Simulation summary

* metallic silver, (001)-oriented film, thickness t ≈ 12 Å: DFT-r2SCAN work function 4.25 eV
* RhCo intermetallic, (100)-oriented film, ~8 Å thick ({0001} of the parent hexagonal lattice): DFT-r2SCAN work function 5.04 eV
* B11 TiCu (100), 9.2 Å thin film: DFT-PBEsol work function 3.70 eV
* HfTi2N3 (hafnium titanium nitride) (P-3m1), (10-10) face, 10.6 Å thin film: DFT-PBEsol work function 4.09 eV
* α-moly disilicide (110) (I4/mmm), 6.8 Å thin film: DFT (LDA) work function 4.68 eV [expt.: MoSi2 (I4/mmm): work function = 4.73 eV]
* Pd3PtTe4 (palladium platinum telluride) (P-3m1), (10-10) face, 10.8 Å thin film: DFT-PBE work function 4.70 eV
* ordered Ta0.5Nb0.5N (100) (Imm2), 8.9 Å thin film: WC work function 3.93 eV
* Ti2CN (010) (Pmmn), 4.2 Å thin film: DFT-r2SCAN work function 2.99 eV
* Sn2Si3CGe4 (010) (Cm), 7.8 Å thin film: DFT-PBEsol work function 4.57 eV
* LaFe2AsN (100) (Cmcm), 7.7 Å thin film: BLYP (remark: doubtful) work function 3.01 eV
* ScGeSbTe4, neutral tellurium-on-antimony antisite in a sheet, periodic cell with 28 atoms: vdW-DF (remark: doubtful) work function 4.86 eV
* AgCuO4 (silver copper oxide) (Imma), (110) face, 4.1 Å thin film: DFT-PBEsol work function 7.45 eV
* tetragonal CrB (I41/amd), (110) surface, 4.1 Å film: DFT (LDA) work function 5.36 eV [expt.: CrB (Cmcm): work function = 3.03 eV (298 K)]
* TaTiC2 (P4/mmm), (110) surface, 11.0 Å film: DFT-PBE work function 3.65 eV
* titanium(III) bromide, atomically thin sheet: DFT-PBE work function 4.97 eV
* SnSi3CGe3 (010) (Cm), 7.6 Å thin film: vdW-DF work function 3.84 eV